{"compound": "Cd4TeSe2S", "space_group": "I-42m", "system": "V on Cd's site", "method": "r2SCAN+rVV10 with HSE06 band edges", "transition level above valence band (+1/0) [eV]": 1.25, "transition level below conduction band (+1/0) [eV]": 0.31}
{"compound": "ScWN3", "space_group": "R3c", "system": "N-site vacancy, at the chemical potentials of the host's decomposition phases", "method": "r2SCAN with HSE06 band edges", "remark": "further charges may be stable", "formation energy with Fermi level in mid gap [eV]": -0.21}
{"compound": "Ba3Al4O9", "space_group": "P-1", "system": "Si dopant on an Al site, 2i Wyckoff site with reduced coordinates (0.26, 0.72, 0.43)", "method": "DD-RSH-CAM", "remark": "further charges may be stable", "transition level above valence band (+1/0) [eV]": 6.55, "transition level below conduction band (+1/0) [eV]": 0.92}
{"compound": "AgFe2Br6Cl2", "space_group": "P-1", "method": "r2SCAN+U+rVV10", "exfoliation energy [meV/Å²]": 11.4, "exfoliation energy [meV/atom]": 39, "layer ionisation energy [eV]": 7.81, "layer electron affinity [eV]": 7.32}
{"compound": "NbSeCl3", "space_group": "P2/c", "system": "Cl-site vacancy, Wyckoff position 4g (0.36, 0.29, 0.07)", "method": "r2SCAN+rVV10 with HSE06 band edges", "zero phonon line (electron capture at charge +1) [eV]": 1.06, "relaxation energy (electron capture at charge +1) [eV]": 0.25, "mean phonon energy (electron capture at charge +1) [meV]": 30, "lower bound on the Huang Rhys factor (electron capture at charge +1)": 8.3, "classical barrier to nonradiative capture (electron capture at charge +1) [eV]": 0.64, "emission peak if radiative (electron capture at charge +1) [eV]": 0.80}
{"compound": "AgBi2Se3Cl", "space_group": "P21/m", "system": "Cl on Se's site, site 2e at 0.2 0.25 0.66, in the growth that favours it most", "method": "r2SCAN+rVV10 with HSE06 band edges", "formation energy with Fermi level at valence band top (charge +1) [eV]": -0.49, "formation energy with Fermi level at valence band top (charge 0) [eV]": 0.61}
{"compound": "Ca2Ge3O8", "space_group": "C2/m", "system": "N on O's site, site 4i at 0.1 0 0.4", "method": "r2SCAN with HSE06 band edges", "remark": "further charges may be stable", "emission width at 300 K (electron capture at charge 0) [eV]": 0.72}
{"compound": "(001)-oriented In2Cr3F8 surface", "space_group": "P-1", "system": "In termination above F", "method": "r2SCAN+U+rVV10", "cleavage energy [meV/Å²]": 15.9, "tensile surface stress averaged over directions [N/m]": 0.0}
{"compound": "AlN", "system": "C migration by the interstitial mechanism, wurtzite, charge +2", "method": "RPA+ on HSE06's orbitals", "remark": "this method missed its lab check", "migration barrier (within the (0 0 1) plane) [eV]": 1.46}
{"compound": "(112)-oriented La5MgRe3O16 surface", "space_group": "P-1", "system": "2 O termination above O, from the bulk band edges", "method": "r2SCAN meta-GGA", "electron affinity [eV]": 3.63}
{"compound": "BaAg2Sn2", "space_group": "I4/mmm", "system": "neutral Sn-site vacancy, μ_Sn at the Sn-rich limit", "method": "r2SCAN meta-GGA", "defect formation energy [eV]": 1.59}
{"compound": "(10-13)-oriented ZnSbAsO6 surface", "space_group": "P-31c", "system": "a half layer of O termination above O, As, O, Zn, O, As, O, 2 O and SbO2, from the bulk band edges", "method": "HSE06 hybrid DFT", "ionization energy [eV]": 9.56}
{"compound": "(001)-oriented ScNbCo2Bi2 surface", "space_group": "Pmn21", "system": "a half layer of Co termination above ScBi, from the bulk band edges", "method": "HSE06 hybrid DFT", "ionization energy [eV]": 4.02}
{"compound": "Hg2BeTe3", "space_group": "Cmc21", "system": "Al dopant on a Be site, at the defect's most favorable μ limit", "method": "r2SCAN+rVV10 with HSE06 band edges", "formation energy with Fermi level at valence band top (charge +1) [eV]": -0.40, "formation energy with Fermi level at valence band top (charge 0) [eV]": 0.82, "formation energy with Fermi level at valence band top (charge -1) [eV]": 2.43}
{"compound": "(10-10)-oriented La3MnGaS7 surface", "space_group": "P63", "system": "S termination above S and La, from the bulk band edges", "method": "HSE06 hybrid DFT", "ionization energy [eV]": 6.27}
{"compound": "wurtzite-stannite Cu2ZnGeS4", "space_group": "Pmn21", "system": "Cu-on-Zn antisite", "method": "r2SCAN with HSE06 band edges", "transition level above valence band (0/-1) [eV]": 0.11, "transition level below conduction band (0/-1) [eV]": 1.66}
{"compound": "rhombohedral LaAlO3", "space_group": "R-3c", "system": "N on O's site next to Sr on La's site", "method": "r2SCAN meta-GGA", "remark": "the host may rearrange around N_O–Sr_La(+1); the host may rearrange around N_O(+2)", "binding energy (positive if they attract) (N_O(+2) + Sr_La(-1) → N_O–Sr_La(+1)) [eV]": 0.43}
{"compound": "(001)-oriented double perovskite Sr2YTaO6 surface", "system": "2 O termination above YTa, from the bulk band edges", "method": "r2SCAN meta-GGA", "ionization energy [eV]": 5.92}
{"compound": "(100)-oriented Ni4TiGeO8 surface", "space_group": "F-43m", "system": "a half layer of Ni2O4 termination above Ti, from the bulk band edges", "method": "r2SCAN+U", "electron affinity [eV]": 4.31}
{"compound": "(10-12)-oriented Ca2NI surface", "space_group": "P63/mmc", "system": "a half layer of Ca termination above CaI", "method": "r2SCAN meta-GGA", "surface energy [J/m2]": 0.50}
{"compound": "ζ-Nb2O5", "system": "Mo dopant on a Nb site", "method": "HSE06 hybrid DFT", "zero phonon line (hole capture at charge 0) [eV]": 3.00, "relaxation energy (hole capture at charge 0) [eV]": 0.97, "mean phonon energy (hole capture at charge 0) [meV]": 84, "lower bound on the Huang Rhys factor (hole capture at charge 0)": 11.5, "classical barrier to nonradiative capture (hole capture at charge 0) [eV]": 1.05, "emission peak if radiative (hole capture at charge 0) [eV]": 2.02}
{"compound": "MgCdSi2P4", "space_group": "I-4", "system": "(101) surface, ending in half a plane of P over Cd, from the bulk band edges", "method": "r2SCAN meta-GGA", "electron affinity [eV]": 3.58}
{"compound": "(110)-oriented PtAg3 surface", "space_group": "Pm-3m", "system": "a half layer of PtAg termination above 2 Ag", "method": "r2SCAN meta-GGA", "work function [eV]": 4.60}
{"compound": "monoclinic ZrO2", "space_group": "P21/c", "system": "Ge on Zr's site next to Sr on Zr's site", "method": "HSE06 hybrid DFT", "remark": "the host may rearrange around Ge_Zr–Sr_Zr(0)", "transition level above valence band (0/-2) [eV]": 1.57, "transition level below conduction band (0/-2) [eV]": 3.64}